Calculated properties

HSE06 gives Cu2SnSSe2 in Cmc21 a hole effective mass (harmonic mean over directions) of 0.344 mₑ. LDA gives Na3Ir3SeS5 in Cm (remark: doubtful) a hole effective mass (harmonic mean over directions) of 0.923 mₑ. rVV10 gives Zr2TiS3H3Br3 in Cm a hole effective mass (harmonic mean over directions) of 1.230 mₑ, a Hill shear modulus of 24.71 GPa, a VRH Young's modulus of 63.01 GPa, a maximum zone-centre vibrational frequency of the computational cell of 1268 cm⁻¹, an E_mix (ref. ZrSHBr and TiSHBr, both R3m) of 11.24 meV/atom and a ν_VRH of 0.275. r2SCAN gives KIn2TaSe4 in I-42m a hole effective mass (harmonic mean over directions) of 0.523 mₑ and a maximum zone-centre vibrational frequency of the computational cell of 275.6 cm⁻¹. r2SCAN predicts that Ag2ZnGeS2Se2 in Fmm2 (remark: doubtful) has a hole effective mass (harmonic mean over directions) of 0.243 mₑ. r2SCAN+SOC gives BiMoN3 in Pmc21 a hole effective mass (harmonic mean over directions) of 0.474 mₑ. LDA predicts that BaMgO2 in P4/nmm (remark: doubtful) has a hole effective mass (harmonic mean over directions) of 1.507 mₑ. PBEsol gives K5H4F in R-3m a hole effective mass (harmonic mean over directions) of 2.056 mₑ, a Hill shear modulus of 12.31 GPa, a VRH Young's modulus of 29.89 GPa, a second-order elastic constant C11 of 33.39 GPa and a second-order elastic constant C12 of 8.76 GPa. PBEsol gives BeHgZn2S4 in I-42m a hole effective mass (harmonic mean over directions) of 0.469 mₑ, a Hill shear modulus of 34.53 GPa, a VRH Young's modulus of 90.27 GPa, a second-order elastic constant C11 of 110.2 GPa and a second-order elastic constant C12 of 65.21 GPa. PBEsol gives Li2HgSnTeSe3 in Cm a hole effective mass (harmonic mean over directions) of 0.270 mₑ. r2SCAN predicts that InAl2BAs4 in Amm2 has a hole effective mass (harmonic mean over directions) of 0.171 mₑ. r2SCAN gives Li6SbAs in P4/nmm (2 + 2 superlattice) a hole effective mass (harmonic mean over directions) of 0.338 mₑ.